With HSE06 on r²SCAN geometries, we obtain for Sn-substituted GaN (P63mc, Ga-site dopant fraction 2.78%, dopant concentration 1.2×10²¹ cm⁻³) (periodic dopants in the neutral charge state, lattice vectors of the r2SCAN-relaxed undoped host, spin-orbit effects omitted) (remark: not checked against measurements) a shift of the valence band edge on doping (aligned at the host's cores) of -0.042 eV, a spectral weight kept by the valence band edge of 99 %, a share of the valence band edge on Sn of 0.4 %, a shift of the conduction band edge on doping (aligned at the host's cores) of -0.274 eV, a spectral weight kept by the conduction band edge of 97 % and a share of the conduction band edge on Sn of 4.0 %. Calculations on HF adsorbed on Ir(111) with detailed balance with unit sticking on optB88-vdW//rev-vdW-DF2 (remark: the same calculation in rev-vdW-DF2 missed its lab check on binding energies) yield a log10 of the desorption rate constant in s⁻¹ (200 °C) of 11.7, a log10 of the desorption rate constant in s⁻¹ (300 °C) of 11.9 and a log10 of the desorption rate constant in s⁻¹ (400 °C) of 12.0. With r²SCAN, we obtain for an O atom (bonded to 1 Ga and 2 Zn; to 1 Ga and 3 Zn without the defect; 2.96 Å from the defect) at an O vacancy (charge +2; the missing O was bonded to 2 In, 1 Ga and 1 Zn; nearest metals Zn at 2.5 Å, In at 2.5 Å, Ga at 2.7 Å, In at 2.8 Å and Zn at 3.1 Å) in amorphous-phase InGaZnO₄ (remark: not checked against measurements; a learned potential made the glass; without the cell's charged background, about 0.2 eV higher per unit of positive charge; with the core hole its sign may differ) an initial-state O 1s binding-energy shift (relative to its element's mean in the defect-free film) of -0.04 eV and an initial-state O 1s binding-energy shift (relative to the same atom without the defect) of -0.49 eV. Calculations on a rearranged configuration of F-bearing a-SiO₂ after HF adsorption at 5.5 molecules/nm² (simulation cell with a 1.45 nm² cross-section parallel to the surface) with r²SCAN+rVV10 (remark: a rebuilt layer, which a real surface needn't reach; one patch of a glass that a learned potential made) yield a mean Bader charge (added F bonded to 1 Si) of -0.86 e and a mean F-Si bond length (added F bonded to 1 Si) of 1.571 Å. With r²SCAN ΔSCF on r²SCAN+rVV10 geometries, we obtain for a C atom (bonded to 2 F, and to 2 Si of the surface) of intact adsorbed CF2 on bare (010) surface of NiSi (space group Pnma, b < a and b < c) (θ = 0.89 nm⁻²) (remark: its lab check passed, but had no case like this; the thin slab distorts; the surface is metastable, as it has a lower form; at best metastable, as a reacted form is lower; a bond of the surface opens) a core-level C 1s binding energy (from the Fermi level, calibrated to one measured line) of 286.94 eV. Calculations on the I2 stacking fault on (0001) in Ge [P63/mmc] (repeated every 53 Å) with TASK on r²SCAN geometries (remark: not checked against measurements; a shift away from the gap comes only from the repetition) yield a calculated band gap narrowing of -0.025 eV, a valence band edge relative to the perfect crystal's of -0.017 eV and a conduction band edge relative to the perfect crystal's of 0.007 eV. With HSE, we obtain for Pd₂As [P6̄2m] (r2SCAN lattice parameters and atomic positions) a ballistic conductance per area (across the (0001) plane) of 0.489 ×10¹⁵ S/m², a ballistic conductance per area (across the (10-10) plane) of 0.514 ×10¹⁵ S/m², a ballistic conductance per area (across the (11-20) plane) of 0.519 ×10¹⁵ S/m² and a ballistic conductance per area (across the (10-11) plane) of 0.490 ×10¹⁵ S/m². With HSE, we obtain for an O vacancy with added F near the interface of amorphous HfO2 on amorphous InGa3Zn2O8 (0.7 Å into the amorphous InGa3Zn2O8 from interface 1) (remark: one site in one model; a nearby site is lower; a lower state of another sort isn't counted; a lower structure may be missing; not checked against measurements) a binding energy (positive if bound) relative to interstitial F 5.4 Å into the amorphous InGa3Zn2O8 (Fermi level at the VBM of amorphous InGa3Zn2O8) of -2.22 eV, a binding energy (positive if bound) relative to interstitial F 5.4 Å into the amorphous InGa3Zn2O8 (Fermi level at mid-gap of amorphous InGa3Zn2O8) of 0.64 eV and a binding energy (positive if bound) relative to interstitial F 5.4 Å into the amorphous InGa3Zn2O8 (Fermi level at the CBM of amorphous InGa3Zn2O8) of 1.18 eV. Calculations on tricarbonyl(trimethylenemethane)ruthenium adsorbed on a full inhibitor layer of aniline (bound by aniline + OH* → C6H6N* + H2O; 4.5 per nm²) on amorphous Al₂O₃ film surface with an areal OH density of 7.2/nm² (1.11 nm² slab cell, gas phase at 10 Pa) with transition-state theory on ωB97M-V//r²SCAN+rVV10 (remark: not checked against measurements; one patch of a glass that a learned potential made; the slab has a lower form; with estimated vibrations) yield a log10 of the equilibrium fractional coverage by the intact molecule, ignoring reactions (250 °C) of -9.4. With DFT-LDA, we obtain for Hf₀.₅Zr₀.₅O₂ (polar orthorhombic Pca2₁) doped with Pb on 6.25% of the cation sublattice and charge-balanced by vacancies on 3.12% of O sites (relaxed lattice parameters and positions (zero stress), one Hf₁₅Zr₁₅Pb₂O₆₂ SQS, no configurational averaging) (remark: not checked against measurements) a lattice constant a of 5.228 Å, a lattice constant b of 4.987 Å and a lattice constant c of 5.048 Å. With scalar-relativistic CCSD(T), we obtain for a single gas-phase pair of neutral Be and In atoms (head-on approach along the lowest potential curve found, at the stated c.m. energy) (remark: not checked against measurements) a distance of closest approach (at 1000 eV) of 0.3658 Å and a distance of closest approach (at 3000 eV) of 0.228 Å. With PBE0-D3(BJ)//ωB97X-D3(BJ), we obtain for the gas-phase DEA reaction TaH₂F₃ + e⁻ → TaH₂F₂⁻ + F (remark: not checked against measurements; a ground state's spin is unsure) a thermochemical threshold energy at 0 K of 5.08 eV. With DFT-LDA, we obtain for CaZrO₃ perovskite (coherently strained (001) film, biaxial ε_∥ = +2%, P21/m symmetry) (remark: not checked against measurements) a strain energy relative to the stress-free cell of 51.4 meV per formula unit and a mean in-plane stress (positive if tensile) of 6.5 GPa. Calculations on one He atom in vitreous Si₃N₄ (site of lowest insertion energy in one supercell, nearest atom of the unperturbed glass 2.61 Å from its center, tightest contact He–N 2.63 Å) with r²SCAN on r²SCAN+rVV10 geometries (remark: not checked against measurements; a learned potential made the glass) yield a solution energy (from the free gas, negative if bound) of 0.17 eV. With ωB97X-D3(BJ), we obtain for the product complex of the gas-phase reaction Si(CH3)2(N(CH3)2)2 + Si(OH)2(OSiH3)2 → Si(CH3)2(N(CH3)2)(OSi(OH)(OSiH3)2) + HN(CH3)2 (singlet; second reactant: a molecular model of a geminal silanol; surface modeled: silica) a H-N distance (bond that the reaction forms) of 1.01 Å and a H-N Mayer bond order (bond that the reaction forms) of 0.97. Calculations on a substitutional ruthenium impurity at the hafnium site (Ru_Hf) in m-hafnia (charge -3, spin 1/2, about C1 symmetry, nucleus: O with 3 Hf at 2.04 to 2.15 Å, 3.13 Å from the atom with the most spin) with r²SCAN on HSE06 geometries (remark: this charge is never the stable one) yield a quadrupole coupling eQVzz/h of ¹⁷O of 0.78 MHz and a net spin on the atom (in its Voronoi cell) of 0.022 electrons. With PBE0-D3(BJ)//ωB97X-D3(BJ), we obtain for the gas-phase dissociative electron attachment e⁻ + HfCl2(OtBu) → HfCl2⁻ + OtBu (remark: not checked against measurements) a thermochemical threshold energy at 0 K of 4.07 eV. With RPBE+D4, we obtain for Sc substituting for Al at the coincidence interface of Al3Sc(111) with two sheets of graphene (one antisite defect per 0.87 nm², 3:16 surface-cell match, 30° rotation, graphene strains of 1.8% and 1.8%) (remark: the same calculation in r2SCAN missed its lab check; an idealized interface, with no sites tried inside the graphene) a Rice-Wang change in the work of separation per antisite atom (negative if embrittling) (antisite atom on the graphene fracture surface) of 3.99 eV. Calculations on the gas-phase reaction Ru(C2Me2)(CO)4 → Ru(C2Me2)(CO)3 + CO (C2Me2: 2-butyne) with PBE0-D3(BJ) (remark: this method missed its lab check) yield a bond dissociation enthalpy at 298 K of 92.1 kJ/mol and a reaction entropy at 298 K and 1 bar of 160 J/(mol K). With r²SCAN+rVV10, we obtain for a tetragonal P4mm KNbO₃(001) slab between two Ni-terminated NiAl(001) contacts held at the same potential (thickness 17 cation planes, terminated by KO, NiAl in the CsCl structure strained to match the ferroelectric, abrupt junctions, single-domain state, plane 1 at the interface that P points away from) (remark: not checked against measurements) an out-of-plane polar cation-anion offset in cation plane 13 of 0.06 Å, an out-of-plane polar cation-anion offset in cation plane 14 of 0.11 Å, an out-of-plane polar cation-anion offset in cation plane 15 of 0.04 Å, an out-of-plane polar cation-anion offset in cation plane 16 of 0.12 Å and an out-of-plane polar cation-anion offset in cation plane 17 of -0.20 Å. Calculations on a substitutional beryllium impurity at the aluminum site (Be_Al) in B3 aluminum antimonide (q = -1, defect density 1×10²⁰ cm⁻³, without phonon-carrier scattering) with PBEsol (partly with r²SCAN force constants) + T-matrix and Boltzmann transport (remark: the same calculation in r2SCAN missed its lab check on dopants that give free carriers; the defect's scattering is probably a little low) yield a lattice thermal conductivity at 200 K of 53.4 W/(m K), a lattice thermal conductivity at 400 K of 24.7 W/(m K) and a lattice thermal conductivity at 600 K of 15.4 W/(m K). Calculations on CCHC(C)CHC* dissociation into CCHCCHC* and C* on Ru(101̄1) with harmonic transition-state theory on r²SCAN+rVV10//rev-vdW-DF2 (remark: the same calculation in rev-vdW-DF2 missed its lab check on barriers) yield a log10 of the forward rate constant in s⁻¹ (200 °C) of -4.5, a log10 of the forward rate constant in s⁻¹ (300 °C) of -1.3, a log10 of the forward rate constant in s⁻¹ (400 °C) of 1.0 and a log10 of the backward rate constant in s⁻¹ (300 °C, per site at unit coverages) of -4.4. Calculations on an O atom (bonded to 1 In and 2 Ga; 3.48 Å from the defect) at an O vacancy (charge 0; the missing O was bonded to 1 In and 2 Ga; nearest metals Ga at 1.6 Å, In at 2.2 Å, Ga at 3.1 Å, Ga at 3.7 Å and In at 3.8 Å) in indium gallium oxide (amorphous, 1 In per 1 Ga) with r²SCAN (remark: not checked against measurements; a learned potential made the glass; with the core hole its sign may differ) yield an initial-state O 1s binding-energy shift (relative to its element's mean in the defect-free film) of -0.29 eV and an initial-state O 1s binding-energy shift (relative to the same atom without the defect) of 0.06 eV. Calculations on trimethoxy(propyl)silane adsorbed on amorphous TiO₂ film surface with an areal OH density of 4.1/nm² (cell footprint 1.46 nm²) with transition-state theory on r²SCAN+rVV10 (remark: not checked against measurements; one patch of a glass that a learned potential made) yield a Arrhenius activation energy of molecular desorption (250 °C) of 1.29 eV, a log10 of the prefactor of molecular desorption in s⁻¹ (250 °C) of 20.5, a log10 of the rate constant of molecular desorption in s⁻¹ (150 °C) of 5.1, a log10 of the rate constant of molecular desorption in s⁻¹ (250 °C) of 8.1, a log10 of the rate constant of molecular desorption in s⁻¹ (350 °C) of 10.0 and a log10 of the rate constant of molecular desorption in s⁻¹ (450 °C) of 11.4. Calculations on monoclinic HfO₂, space group P21/c, with La on 6.25% and Nb on 6.25% of cation sites (relaxed lattice parameters and positions (zero stress), one Hf₂₈La₂Nb₂O₆₄ SQS, no configurational averaging) with r²SCAN+rVV10 yield an effective coordination number of La of 6.7, a mean bond length of La of 2.348 Å, an effective coordination number of Hf of 6.7, a mean bond length of Hf of 2.129 Å, an effective coordination number of Nb of 6.4 and a mean bond length of Nb of 2.042 Å. With r²SCAN+rVV10 on rescaled r²SCAN geometries, we obtain for a boron interstitial defect (Bᵢ) in rhodium aluminide [Pm3̄m] (p(B₂H₆) = p(H₂) = 1 bar, assuming no compound formation) (remark: not checked against measurements) a log10 of the solubility in B atoms per host atom (100 °C) of -48.1, a log10 of the solubility in B atoms per host atom (400 °C) of -24.3 and a log10 of the solubility in B atoms per host atom (800 °C) of -13.2. With ωB97X-D3(BJ), we obtain for the transition state of the gas-phase silylation Rh(hfac)(CO)2 + Si2H6 → Rh(SiH3)(CO)2 + SiH3OC(CF3)(CHC(CF3)(O)) (singlet path, step 1 of 2; hfac: hexafluoroacetylacetonate) a Si-O distance (bond that the reaction forms) of 2.93 Å and a Si-O Mayer bond order (bond that the reaction forms) of 0.00. Calculations on interstitial H in zinc-blende GaP [F-43m] (charge +1, no free-carrier scattering, 1e20 defects/cm³) with PBEsol (partly with r²SCAN force constants) + T-matrix and Boltzmann transport (remark: the same calculation in r2SCAN missed its lab check on dopants that give free carriers; the defect's scattering is probably a little low; rough, as an atom is too loosely held to be harmonic) yield a mean phonon-defect scattering rate (0.5 THz) of 0.18 ns⁻¹, a mean phonon-defect scattering rate (1 THz) of 6.8 ns⁻¹, a mean phonon-defect scattering rate (1.5 THz) of 240 ns⁻¹, a mean phonon-defect scattering rate (2 THz) of 64 ns⁻¹ and a mean phonon-defect scattering rate (3 THz) of 41 ns⁻¹. Calculations on SnNi₂Mg [Fm3̄m] with RPBE yield a lattice constant a of 6.2429 Å. Experimentally, SnNi2Mg (Fm-3m) has a = 6.05 Å. Calculations on an interstitial N2 molecule in amorphous Ga-Zn oxide (Ga:Zn = 5:1) (at a site beside a void where it rests at charge 0 as an N2 molecule, with N bonded to no metal, and N bonded to Zn at 2.44 Å, Fermi level at the conduction band minimum, against N2 gas) with r²SCAN (remark: a learned potential made the glass; not checked against measurements; without dispersion; one site in one model) yield a formation energy (charge 0) of 1.70 eV. With transition-state theory on rev-vdW-DF2//r²SCAN+rVV10, we obtain for the etch step *AlCl + *Cl → AlCl2(g) (the Al is an adatom, and takes Cl from the terrace) on RuAl(110) with 1.0 Cl per nm² on the terrace (simulation cell with a 1.00 nm² cross-section parallel to the surface) (remark: not checked against measurements; a higher saddle may lie on the way; its electronic state is in doubt; r2SCAN+rVV10's magnetism here may be an artefact; the products lie above the transition state) a log10 of the rate constant of crossing the barrier in s⁻¹ (25 °C) of 4.4, a log10 of the rate constant of crossing the barrier in s⁻¹ (250 °C) of 7.8 and a log10 of the rate constant of crossing the barrier in s⁻¹ (600 °C) of 9.6. With LC-ωPBE-D3(BJ)/SMD//B3LYP-D4, we obtain for the aqueous SiH(SiH₃)₂-SiH₃ + H2O reaction assisted by H₃PO₄ (Si–Si cleavage in a cluster model of silicon) (plus 3 explicit H2O, etchant conc. 1 M, proceeding associatively) (remark: this method missed its lab check) a Gibbs energy barrier at 25 °C (largest rise from the reactants or any minimum reached first) of 171.1 kJ/mol and a log10 of the Eyring rate per bond in s⁻¹ (25 °C, 1 mol/L of etchant) of -17.2.